compound	space group	functional	density of states at the Fermi energy [per eV per atom]
FeRh3Ga2	P4/mmm, #123	DFT (r2SCAN)	0.37
Cu4Sn2S5	R-3m, #166	DFT (r2SCAN)	0.49
Y2Co3Ga4	Fmmm	DFT (r2SCAN)	0.51
CaLaMg2Ge2	P-3m1, #164	DFT (r2SCAN)	0.33